HISS run on monoclinic Ga2O3, F substitutional on O adjacent to a missing Ga atom (FO–VGa), with the Ga site 4-coordinated by O (⟨d⟩ = 1.84 Å) and the O site 3-coordinated by Ga (⟨d⟩ = 1.91 Å), net spin moment 3 μ_B at q = +1, 2 μ_B at q = 0, q = 0 metastable (remark: the spin is unsure; from an extrapolated curve; such barriers missed their lab check, and real ones can be far lower) finished: classical barrier for electron capture at charge state +1 (configuration-coordinate diagram) = 0.78 eV
r2SCAN meta-GGA run on sapphire (Al2O3), La substitutional on Al adjacent to a missing O atom (LaAl–VO), net magnetization 0 μB (q = +2), 1 μB (q = +1), metastable geometry for q = +1 (remark: such barriers missed their lab check, and real ones can be far lower) finished: classical barrier for electron capture at charge state +2 (configuration-coordinate diagram) = 0.96 eV, nonradiative electron capture barrier in the Marcus approximation, charge state +2 before capture = 0.83 eV, classical thermal barrier for hole capture from the 1D configuration-coordinate model, starting charge state +1 = 0.88 eV, Marcus-theory energy barrier to hole capture, initial charge +1 = 0.80 eV